Crystal; Method; Remark; Base-10 logarithm of the high-pressure limiting rate constant (in s⁻¹) at 200 °C; Base-10 logarithm of the high-pressure limiting rate constant (in s⁻¹) at 300 °C; Base-10 logarithm of the high-pressure limiting rate constant (in s⁻¹) at 400 °C
the gas-phase reaction W(NEtMe)6 → W(NHMe)(NEtMe)5 + C2H4; transition-state theory on ωB97M(2)//PBE0-D3(BJ); not checked against measurements; -18.4; -12.9; -9.0
gas-phase reaction AlH2(OiPr) → AlH3 + Me2CO; transition-state theory on PBE0-D3(BJ); "not checked against measurements; the saddle lies below the separated products"; -2.7; 0.8; 3.3
gas-phase reaction Ti(NMe2)3(OEt) → Ti(NMe2)3(OH) + C2H4; transition-state theory on r²SCAN-D4//PBE0-D3(BJ); not checked against measurements; -15.1; -10.1; -6.5
gas-phase reaction TeH(NMe2) → Te + HNMe2; transition-state theory on r²SCAN-D4//PBE0-D3(BJ); "not checked against measurements; the products need a change of spin"; -0.9; 1.5; 3.3
gas-phase reaction Zr(nPr)Cl3 → ZrHCl3 + propene; transition-state theory on CCSD(T)//PBE0-D3(BJ); "not checked against measurements; the saddle lies below the separated products"; 0.6; 2.7; 4.3
the gas-phase reaction Si(OMe)3(OEt) → SiH(OMe)3 + MeCHO; transition-state theory on PBE0-D3(BJ); not checked against measurements; -20.0; -14.2; -10.2
gas-phase reaction AlH2Et → AlH + C2H6; transition-state theory on ωB97M-V//PBE0-D3(BJ); not checked against measurements; -15.6; -10.6; -7.2
gas-phase reaction SeH(OMe) → Se + MeOH; transition-state theory on PBE0-D3(BJ); "not checked against measurements; the products need a change of spin"; -5.5; -2.2; 0.0
gas-phase reaction Ga(OEt) → Ga(OH) + C2H4; transition-state theory on CCSD(T)//PBE0-D3(BJ); not checked against measurements; -16.4; -11.1; -7.4
gas-phase reaction Ga(OtBu)3 → Ga(OH)(OtBu)2 + Me2C=CH2; transition-state theory on PBE0-D3(BJ); not checked against measurements; -11.7; -7.1; -3.8
gas-phase reaction Bi(OiPr)3 → Bi(OH)(OiPr)2 + propene; transition-state theory on CCSD(T)//PBE0-D3(BJ); not checked against measurements; -13.5; -8.7; -5.2
the gas-phase reaction Si(NMe2)3(NEtMe) → Si(NHMe)(NMe2)3 + C2H4; transition-state theory on PBE0-D3(BJ); not checked against measurements; -18.2; -12.7; -8.8